First-principles data

We ran r2SCAN on C on O's site next to W on Hf's site in monoclinic HfO2 (space group P21/c) (charge 0, on the O site with 3 Hf at 2.04 to 2.14 Å, atom: W with 1 C at 1.77 Å and 6 O at 2.02 to 2.47 Å, part of the defect) and found that its ground-state Bader charge of W is 2.40 e. We ran r2SCAN on a single W impurity in porous organosilicate glass (SiCOH) with methyl groups numbering two-thirds of the Si atoms (defect charge 0, ensemble average over cells) (remark: the glass is a bond-switching model) and found that its Bader atomic charge of W at the migration starting point is 1.76 e, its net spin moment at the initial site of the migration path is 0.7 Bohr magnetons, its distance from W to its nearest atom at the start of migration is 1.69 Å and its distortion energy of the amorphous matrix in the initial state of migration is 11.88 eV. We ran r2SCAN on r2SCAN+rVV10 geometries on a W atom (in Cl4W; bonded to 4 Cl, and to 4 Pd of the surface) of the adsorbed product of the step WCl5 → WCl4* + Cl* on clean Pd(111) surface (areal coverage of 0.95 per square nanometer) (remark: the product may have lower forms) and found that its Bader charge on W in the ground state is 1.78 e, its Bader atomic charge q(W) in the core-hole final state, hole charge counted is 1.30 e and its Bader electrons gained by the adsorbate upon core-hole creation (overestimates the charge transfer) is 1.28. We ran r2SCAN on tungsten diffusion by exchange with a vacancy in Ag (space group Fm-3m) (substituting for Ag, as a complex with a vacant Ag site) and found that its Bader charge on W at the saddle point is 0.56 e, its μ(W) at the transition state is 2.90 Bohr magnetons, its transition-state relaxation volume is -2.6 Å^3 and its d_min(W-Ag) at the TS is 2.70 Å.